Relaxed structures from a DFT study of an O vacancy holding one H in amorphous In-Hf oxide (In:Hf = 5:1)

They can include metastable forms and reference structures, such as a clean host or a free molecule. Learned potentials proposed many of the starting structures, and made any amorphous part.

A periodic cell (HHf10In50O94, charge +1), relaxed in r2SCAN:
155
Lattice="12.5907 0 0 0 12.5907 0 0 0 12.5907" pbc="T T T"
O 4.277 4.914 0.017
O 2.428 11.82 0.041
O 7.175 3.836 0.096
In 2.246 9.539 0.123
In 9.404 3.982 0.152
In 11.204 10.24 0.429
In 6.821 1.616 0.467
In 10.551 1.066 0.585
O 6.43 7.125 0.636
In 8.496 7.963 0.635
O 1.908 7.511 0.651
O 6.431 12.191 0.815
O 2.083 2.028 0.91
O 9.095 5.918 0.939
O 4.877 2.273 0.979
Hf 1.031 0.253 1.117
O 0.971 5.056 1.123
In 2.925 5.835 1.295
Hf 0.018 7.167 1.325
In 8.284 11.511 1.34
H 6.613 9.674 1.418
In 4.66 11.221 1.501
In 5.733 4.162 1.596
O 0.068 11.187 1.793
O 11.421 8.674 1.932
O 12.067 1.451 2.01
O 3.106 9.893 2.006
In 12.233 3.667 2.076
O 9.975 3.504 2.221
O 9.196 0.726 2.294
O 6.049 9.634 2.256
O 3.623 4.176 2.434
O 9.741 10.607 2.485
O 6.981 2.396 2.583
In 5.875 7.438 2.612
In 3.249 2.061 2.666
O 11.62 5.891 2.745
O 4.371 0.139 2.934
In 9.55 5.537 2.942
O 3.877 6.874 2.92
O 6.276 5.411 3.219
O 0.969 7.766 3.233
In 9.476 8.63 3.241
O 1.762 0.449 3.293
In 12.435 9.931 3.487
Hf 8.793 2.385 3.59
In 2.903 8.595 3.677
O 7.33 11.967 3.721
O 0.757 3.109 3.772
In 6.021 1.036 4.064
In 12.412 0.99 4.075
In 9.496 11.882 4.154
In 4.117 4.95 4.253
O 4.403 2.675 4.434
O 8.855 4.242 4.477
In 6.584 10.189 4.462
In 3.101 11.765 4.467
O 10.306 1.429 4.627
In 12.262 6.86 4.637
O 6.265 7.98 4.57
O 1.655 10.119 4.579
O 4.463 10.078 4.665
O 11.694 11.564 4.717
O 9.091 6.759 4.751
O 11.112 8.68 4.766
O 8.603 9.71 4.868
In 7.13 6.016 5.224
O 7.604 1.886 5.269
O 11.721 4.903 5.348
O 2.32 5.003 5.327
O 4.779 0.219 5.657
Hf 0.747 3.764 5.678
O 3.171 7.925 5.753
O 5.147 5.629 5.866
O 12.586 1.792 6.053
O 9.499 11.939 6.245
In 9.803 4.978 6.274
In 5.144 8.483 6.348
In 4.085 2.113 6.41
O 0.624 7.407 6.393
In 9.287 8.296 6.365
In 1.892 9.505 6.612
O 2.468 11.843 6.56
In 10.556 1.301 6.763
O 6.397 10.566 6.769
In 11.294 10.828 6.8
O 7.344 7.652 6.943
O 2.158 2.661 6.99
O 7.651 4.756 6.966
In 2.576 6.329 7
In 7.664 2.579 7.266
O 10.522 6.716 7.265
In 1.308 0.709 7.548
O 10.059 3.263 7.496
Hf 4.653 11.712 7.458
O 0.737 4.964 7.571
Hf 8.013 11.587 7.644
O 5.537 2.916 7.652
O 3.794 9.813 7.652
In 5.536 5.024 7.796
O 0.25 9.877 7.776
O 9.543 9.884 7.811
O 11.838 0.01 7.893
O 8.839 0.88 8.031
O 6.375 0.235 8.054
Hf 12.384 6.767 8.147
O 4.845 7.277 8.053
O 3.807 0.93 8.184
O 3.457 4.973 8.493
O 1.756 7.549 8.71
In 1.764 3.668 8.871
In 6.921 7.605 8.959
O 0.215 2.296 9.232
O 7.395 2.572 9.424
In 3.648 8.532 9.355
Hf 5.33 1.535 9.491
In 10.856 3.449 9.45
O 11.524 8.021 9.549
O 4.731 11.604 9.613
O 1.454 12.403 9.584
O 6.195 5.74 9.721
O 8.196 11.257 9.716
O 11.89 5.264 9.774
In 0.37 9.493 9.946
O 8.694 7.711 9.963
O 5.915 9.098 10.023
In 9.682 9.637 10
Hf 12.094 0.273 10.073
In 8.546 0.924 10.234
O 10.511 1.515 10.175
O 11.387 10.964 10.159
O 5.016 3.379 10.464
In 4.085 5.391 10.544
O 2.388 9.872 10.453
In 7.165 4.196 10.649
O 9.332 4.639 10.663
Hf 3.047 11.901 10.688
In 10.34 6.688 10.771
O 3.756 1.166 10.88
O 2.138 4.168 10.908
O 6.567 0.633 10.973
In 6.385 11.062 10.992
O 3.895 7.378 11.091
In 0.262 4.722 11.706
In 5.492 8.417 11.967
O 9.994 8.765 11.951
O 12.415 0.424 12.082
In 3.486 2.824 12.102
O 0.267 9.329 12.101
O 4.532 10.338 12.138
O 8.822 1.866 12.258
O 11.713 6.393 12.287
O 9.832 11.767 12.499
O 11.479 3.375 12.558
O 7.322 9.76 12.568

A periodic cell (HHf10In50O94, charge +1), relaxed in HSE06:
155
Lattice="12.5907 0 0 0 12.5907 0 0 0 12.5907" pbc="T T T"
O 4.261 4.921 0.025
O 2.409 11.811 0.014
O 7.171 3.828 0.094
In 2.236 9.538 0.108
In 9.397 3.99 0.15
In 11.245 10.226 0.413
In 6.839 1.604 0.497
In 10.535 1.051 0.616
O 6.446 7.181 0.645
O 1.884 7.508 0.627
In 8.516 7.972 0.656
O 2.121 2.013 0.909
O 6.465 12.202 0.89
O 4.893 2.28 0.967
O 9.078 5.918 0.958
Hf 1.03 0.269 1.097
O 0.976 5.033 1.134
In 2.914 5.835 1.309
In 8.315 11.468 1.319
Hf 0.032 7.107 1.392
H 6.635 9.658 1.446
In 4.697 11.19 1.511
In 5.734 4.16 1.595
O 0.062 11.224 1.796
O 11.532 8.706 1.918
O 12.064 1.46 2.002
O 3.133 9.856 1.972
In 12.197 3.675 2.078
O 9.939 3.49 2.205
O 9.18 0.704 2.311
O 6.075 9.62 2.276
O 3.642 4.168 2.44
O 9.748 10.607 2.533
In 3.298 2.035 2.643
O 6.964 2.387 2.599
In 5.884 7.428 2.622
O 11.575 5.857 2.759
O 4.376 0.111 2.931
In 9.515 5.521 2.95
O 3.898 6.864 2.904
O 6.303 5.412 3.207
O 1.047 7.556 3.235
O 1.767 0.465 3.298
In 9.473 8.633 3.258
In 12.381 10.005 3.488
Hf 8.782 2.381 3.595
In 2.885 8.563 3.648
O 0.673 3.128 3.789
O 7.324 11.959 3.807
In 6.019 1.017 4.082
In 12.411 1.014 4.068
In 9.479 11.899 4.167
In 4.111 4.924 4.26
O 4.379 2.65 4.443
In 3.091 11.748 4.448
O 8.904 4.217 4.489
O 1.631 10.074 4.528
In 6.582 10.174 4.49
O 10.298 1.425 4.631
In 12.264 6.854 4.642
O 6.239 7.976 4.586
O 11.127 8.661 4.699
O 4.45 10.071 4.66
O 11.691 11.592 4.744
O 9.067 6.74 4.757
O 8.595 9.671 4.889
O 7.585 1.898 5.27
In 7.115 6.037 5.251
O 11.734 4.932 5.391
O 2.338 4.96 5.359
O 4.764 0.214 5.658
Hf 0.734 3.76 5.696
O 3.154 7.907 5.74
O 5.149 5.601 5.859
O 12.584 1.792 6.048
In 9.8 4.984 6.278
In 5.109 8.476 6.343
O 9.499 11.946 6.251
In 4.066 2.096 6.416
O 0.605 7.421 6.396
In 9.272 8.286 6.383
O 2.451 11.831 6.519
In 1.885 9.488 6.574
In 10.544 1.329 6.759
O 6.397 10.564 6.772
In 11.284 10.871 6.83
O 2.143 2.632 7.027
O 7.64 4.743 6.957
In 2.555 6.318 6.998
O 7.351 7.633 6.958
In 7.636 2.585 7.258
O 10.514 6.726 7.262
Hf 4.656 11.701 7.449
In 1.303 0.678 7.52
O 10.075 3.283 7.503
O 5.516 2.91 7.648
O 0.746 4.968 7.59
O 3.782 9.804 7.632
Hf 8.01 11.597 7.64
O 0.275 9.933 7.742
In 5.517 5.015 7.795
O 9.556 9.89 7.797
O 11.835 0.058 7.885
O 8.816 0.904 8.007
O 4.863 7.284 8.047
O 6.369 0.224 8.057
Hf 12.38 6.774 8.149
O 3.811 0.904 8.178
O 3.455 4.977 8.503
O 1.773 7.538 8.675
In 1.753 3.668 8.885
In 6.937 7.587 8.967
O 0.182 2.344 9.29
In 3.638 8.512 9.332
O 7.369 2.568 9.423
Hf 5.326 1.518 9.493
In 10.836 3.475 9.463
O 11.567 8.053 9.539
O 4.733 11.602 9.612
O 1.439 12.422 9.567
O 6.204 5.721 9.704
O 8.206 11.268 9.707
O 11.866 5.29 9.781
O 8.739 7.722 9.92
In 0.376 9.577 9.892
O 5.96 9.086 10.034
In 9.692 9.652 9.989
Hf 12.081 0.326 10.071
O 11.36 11.01 10.093
In 8.526 0.939 10.223
O 10.474 1.534 10.157
O 2.418 9.873 10.415
O 5.008 3.377 10.47
In 4.084 5.384 10.548
In 7.158 4.186 10.652
O 9.318 4.645 10.676
Hf 3.037 11.902 10.67
In 10.373 6.726 10.774
O 3.749 1.168 10.87
O 2.129 4.175 10.912
O 6.57 0.614 10.985
In 6.393 11.05 10.97
O 3.93 7.374 11.062
In 0.259 4.742 11.712
O 9.998 8.765 11.945
In 5.495 8.427 11.961
O 0.301 9.489 12.003
O 12.402 0.464 12.075
In 3.498 2.823 12.095
O 4.57 10.347 12.143
O 8.825 1.852 12.273
O 11.735 6.421 12.292
O 9.878 11.746 12.535
O 11.473 3.422 12.57
O 7.353 9.79 12.582

A periodic cell (HHf10In50O94, charge +1), relaxed in r2SCAN:
155
Lattice="12.5907 0 0 0 12.5907 0 0 0 12.5907" pbc="T T T"
In 9.418 3.866 0.044
O 9.677 11.618 0.009
O 11.513 3.574 0.087
O 7.214 3.795 0.064
In 2.269 9.699 0.216
O 9.271 5.976 0.287
In 6.876 1.544 0.531
O 6.276 7.097 0.488
In 11.196 10.232 0.455
In 10.416 0.84 0.725
O 2.118 7.658 0.745
O 2.107 2.094 0.898
O 6.496 12.161 0.88
O 4.924 2.264 0.966
Hf 0.95 0.408 1.094
O 1.051 5.217 1.199
In 8.041 10.885 1.232
In 3.058 5.912 1.291
Hf 0.153 7.331 1.27
In 5.831 4.193 1.603
In 4.847 11.124 1.637
O 12.56 11.325 1.766
O 11.957 1.574 2.003
In 12.131 3.917 2.141
O 11.472 8.767 2.095
O 3.126 10.03 2.132
O 8.424 7.793 2.17
O 9.687 3.79 2.259
O 9.131 0.84 2.416
O 3.777 4.21 2.412
O 6.35 9.764 2.36
In 9.263 5.855 2.539
In 6.212 7.571 2.546
In 3.349 2.035 2.602
O 6.932 2.44 2.602
O 11.447 6.039 2.638
O 9.594 10.631 2.57
O 4.136 6.874 2.913
O 4.412 0.14 2.959
O 6.932 5.49 3.003
O 1.099 7.605 3.222
O 1.74 0.505 3.251
In 9.694 8.759 3.477
In 12.482 10.107 3.49
Hf 8.763 2.467 3.561
In 2.995 8.545 3.662
O 0.634 3.198 3.779
In 12.377 1.094 4.043
In 6.003 1.088 4.141
In 9.444 12.034 4.125
O 7.314 12.057 4.122
In 3.971 4.964 4.268
O 4.32 2.687 4.447
In 3.08 11.761 4.416
O 1.664 10.081 4.544
In 6.595 10.171 4.494
In 12.294 6.886 4.595
O 6.22 7.97 4.619
O 10.252 1.517 4.667
H 9.194 4.066 4.71
O 9.149 6.631 4.727
O 4.445 10.082 4.731
O 11.677 11.674 4.672
O 11.263 8.799 4.938
O 8.573 9.584 5.033
O 7.545 2.148 5.217
In 7.117 6.112 5.211
O 11.753 4.98 5.336
O 2.264 5.008 5.387
O 4.728 0.232 5.679
Hf 0.698 3.768 5.717
O 3.122 7.898 5.743
O 5.178 5.544 5.756
O 12.55 1.794 6.059
In 9.822 4.959 6.196
O 9.524 11.86 6.233
In 4.036 2.114 6.426
O 0.597 7.356 6.442
In 5.079 8.513 6.365
In 9.237 8.21 6.493
O 2.409 11.83 6.517
In 1.818 9.497 6.582
In 11.271 10.74 6.742
In 10.533 1.255 6.776
O 6.33 10.486 6.829
O 7.649 4.779 6.877
O 2.113 2.637 7.009
O 7.299 7.596 7.04
In 2.525 6.348 7.056
In 7.68 2.633 7.257
O 10.453 6.657 7.325
Hf 4.596 11.687 7.437
In 1.248 0.676 7.516
O 10.043 3.247 7.463
O 5.527 2.908 7.634
O 0.666 4.922 7.61
Hf 7.984 11.537 7.599
In 5.501 5.022 7.723
O 3.687 9.797 7.654
O 0.198 9.821 7.799
O 8.756 0.86 7.936
O 9.506 9.827 7.879
O 11.8 12.533 7.89
O 4.721 7.217 7.996
O 6.329 0.159 8.066
O 3.781 0.911 8.188
Hf 12.319 6.722 8.19
O 3.419 4.929 8.462
O 1.631 7.516 8.827
In 1.733 3.627 8.886
In 6.862 7.579 9.034
O 0.17 2.274 9.243
In 3.556 8.525 9.342
O 7.358 2.521 9.399
In 10.862 3.414 9.398
Hf 5.314 1.51 9.47
O 11.393 7.982 9.596
O 4.643 11.555 9.598
O 1.413 12.444 9.562
O 6.166 5.688 9.661
O 8.195 11.24 9.668
O 11.877 5.233 9.817
O 5.741 9.059 9.963
In 0.345 9.345 10.033
In 9.704 9.596 10.032
Hf 12.053 0.241 10.077
O 10.453 1.448 10.068
In 8.501 0.881 10.195
O 8.544 7.625 10.27
O 11.448 10.895 10.286
O 5.016 3.357 10.439
O 9.321 4.478 10.532
In 4.078 5.36 10.504
O 2.316 9.878 10.488
In 7.144 4.157 10.615
Hf 2.97 11.927 10.673
In 6.323 11.038 10.826
O 3.749 1.155 10.877
O 2.157 4.139 10.903
In 10.353 6.524 10.897
O 6.539 0.589 10.967
O 3.8 7.325 11.031
In 0.36 4.773 11.762
In 5.278 8.467 11.968
O 10.014 8.829 11.99
O 12.261 0.5 12.095
In 3.548 2.829 12.092
O 11.98 6.547 12.195
O 7.228 9.69 12.217
O 4.42 10.377 12.216
O 8.854 1.786 12.264
O 0.286 9.192 12.314
O 4.313 4.895 12.573
In 8.263 7.819 12.578
O 2.225 11.88 12.563

A periodic cell (HHf10In50O94, charge +1), relaxed in HSE06:
155
Lattice="12.5907 0 0 0 12.5907 0 0 0 12.5907" pbc="T T T"
In 9.408 3.876 0.049
O 11.504 3.612 0.112
O 7.209 3.798 0.056
O 9.713 11.608 0.052
In 2.283 9.704 0.219
O 9.27 5.992 0.273
In 11.227 10.223 0.439
In 6.883 1.538 0.542
O 6.289 7.143 0.491
In 10.412 0.839 0.741
O 2.128 7.661 0.748
O 2.14 2.072 0.902
O 4.938 2.27 0.956
O 6.516 12.174 0.951
Hf 0.949 0.411 1.09
O 1.056 5.218 1.196
In 8.056 10.887 1.223
In 3.056 5.909 1.306
Hf 0.165 7.329 1.28
In 5.838 4.186 1.601
In 4.87 11.099 1.647
O 12.567 11.329 1.76
O 11.96 1.565 1.999
In 12.12 3.948 2.145
O 11.496 8.788 2.084
O 3.135 10.031 2.139
O 8.441 7.793 2.172
O 9.661 3.807 2.26
O 9.137 0.849 2.434
O 3.803 4.208 2.42
O 6.366 9.755 2.379
In 9.259 5.864 2.538
In 3.383 2.014 2.591
O 6.924 2.432 2.607
O 11.438 6.046 2.636
In 6.215 7.567 2.553
O 9.559 10.635 2.608
O 4.135 6.877 2.91
O 4.421 0.123 2.965
O 6.926 5.496 2.988
O 1.115 7.552 3.22
O 1.744 0.512 3.254
In 9.693 8.767 3.48
In 12.467 10.137 3.49
Hf 8.753 2.475 3.565
In 2.983 8.534 3.651
O 0.574 3.217 3.789
In 12.375 1.108 4.036
In 9.442 12.053 4.135
In 6.005 1.071 4.152
O 7.319 12.054 4.202
In 3.964 4.938 4.278
In 3.082 11.748 4.404
O 4.289 2.663 4.455
O 1.658 10.069 4.526
In 6.605 10.158 4.503
In 12.295 6.897 4.594
O 6.212 7.959 4.63
O 10.242 1.519 4.676
H 9.209 4.059 4.717
O 9.133 6.607 4.73
O 4.452 10.079 4.737
O 11.679 11.691 4.672
O 11.277 8.794 4.893
O 8.568 9.544 5.048
O 7.526 2.161 5.209
In 7.115 6.108 5.217
O 2.276 4.984 5.413
O 11.759 5.005 5.355
O 4.728 0.231 5.685
Hf 0.686 3.773 5.731
O 5.193 5.508 5.741
O 3.104 7.896 5.737
O 12.553 1.797 6.049
In 9.823 4.964 6.201
O 9.54 11.851 6.235
In 4.023 2.096 6.434
O 0.586 7.351 6.445
In 5.056 8.51 6.352
In 9.221 8.201 6.51
O 2.407 11.832 6.491
In 1.823 9.501 6.563
In 10.527 1.274 6.773
O 6.337 10.478 6.833
In 11.274 10.763 6.756
O 7.649 4.768 6.874
O 2.102 2.612 7.039
In 2.509 6.351 7.059
O 7.307 7.575 7.058
In 7.659 2.641 7.244
O 10.446 6.665 7.322
Hf 4.61 11.678 7.431
In 1.24 0.654 7.487
O 10.062 3.26 7.465
O 5.512 2.905 7.628
O 0.661 4.918 7.623
O 3.683 9.793 7.643
Hf 7.988 11.539 7.586
In 5.477 5.017 7.716
O 0.213 9.85 7.771
O 8.736 0.878 7.896
O 9.52 9.823 7.874
O 11.799 12.564 7.883
O 4.713 7.215 7.972
O 6.331 0.138 8.082
O 3.799 0.888 8.19
Hf 12.313 6.722 8.191
O 3.407 4.931 8.468
O 1.635 7.512 8.807
In 1.716 3.625 8.895
In 6.872 7.554 9.04
O 0.137 2.313 9.295
In 3.553 8.515 9.324
O 7.342 2.513 9.394
In 10.84 3.425 9.406
Hf 5.317 1.497 9.475
O 1.408 12.48 9.543
O 6.164 5.668 9.643
O 11.412 7.999 9.594
O 4.645 11.539 9.606
O 8.214 11.246 9.652
O 11.847 5.248 9.825
O 5.761 9.04 9.956
In 0.35 9.369 10.024
In 9.727 9.597 10.016
Hf 12.049 0.277 10.078
O 10.424 1.447 10.052
In 8.487 0.887 10.178
O 8.556 7.628 10.269
O 11.459 10.911 10.265
O 5.01 3.352 10.443
O 9.305 4.464 10.545
In 4.068 5.347 10.505
O 2.323 9.883 10.455
In 7.136 4.145 10.611
Hf 2.958 11.931 10.651
In 6.342 11.017 10.779
O 3.757 1.149 10.878
O 2.141 4.136 10.904
In 10.36 6.539 10.912
O 6.551 0.563 10.973
O 3.826 7.318 10.997
In 0.353 4.78 11.765
In 5.277 8.465 11.95
O 10.013 8.847 11.976
O 12.255 0.522 12.092
In 3.556 2.824 12.089
O 11.993 6.557 12.196
O 7.233 9.716 12.211
O 4.414 10.344 12.245
O 8.855 1.786 12.283
O 0.312 9.211 12.289
O 2.203 11.871 12.532
O 4.291 4.896 12.574
In 8.27 7.838 12.579
